Calculated properties

Within HSE06@PBE, the (110) surface of zinc-blende InP [F-43m] (4.2 Å film) is found to have an E$_{vac}$ − E$_{CBM}$ of 3.39 eV. As measured, the (110) surface of InP (F-43m) has an electron affinity of 4.38 eV (single crystal, (110) face, photoelectric threshold minus gap).
Within r2SCAN, the (10$\bar{1}$0) surface plane of 2H-SiC (21.4 Å thick hydrogen-passivated film) is found to have an E$_{vac}$ − E$_{CBM}$ of 2.28 eV.
Within PBE, the (001) surface plane of alpha-cristobalite SiO$_2$ [P4$_1$2$_1$2, tetragonal] (thickness t = 8.8 Å) is found to have an E$_{vac}$ − E$_{CBM}$ of 4.46 eV. As measured, SiO2 (amorphous) has an electron affinity of 0.9 eV (300 K, approximate).
A 2D sheet of ordered In$_{0.5}$Ga$_{0.5}$Se [P$\bar{3}$m1, trigonal] (2 layers thick) was studied in HSE06@PBE, where its E$_{vac}$ − E$_{CBM}$ equals 4.13 eV.
Within PBEsol, a sheet of Pt2Se3Te (remark: doubtful) is found to have an E$_{vac}$ − E$_{CBM}$ of 4.93 eV.
Within PBEsol, the (11-20) surface of Ga3As2Sb [P3m1] (8.3 Å film) is found to have an E$_{vac}$ − E$_{CBM}$ of 4.03 eV.
The (001) surface of rock-salt CsCl [Fm-3m] (10.3 Å film) was studied in HSE06, where its E$_{vac}$ − E$_{CBM}$ equals 0.85 eV.
The (11$\bar{2}$0) surface plane of ordered Cd$_{0.5}$Zn$_{0.5}$S [R3m, rhombohedral] (thickness t = 6.0 Å) was studied in HSE03, where its E$_{vac}$ − E$_{CBM}$ equals 3.66 eV.
A 2D sheet of Sb$_2$Te$_3$ [R$\bar{3}$m, rhombohedral] (3 layers thick) was studied in r2SCAN, where its E$_{vac}$ − E$_{CBM}$ equals 4.23 eV.
Within LDA, a 2D sheet of ordered SnS$_{0.5}$Se$_{0.5}$ (remark: doubtful) is found to have an E$_{vac}$ − E$_{CBM}$ of 3.80 eV.
Within PBE, the (11$\bar{2}$0) surface plane of InAl$_2$Sb$_3$ [P3m1, trigonal] (thickness t = 4.5 Å) is found to have an E$_{vac}$ − E$_{CBM}$ of 3.69 eV.
A sheet of GeS2 [P42/nmc] (1 layer) was studied in PBE+D3, where its E$_{vac}$ − E$_{CBM}$ equals 4.25 eV.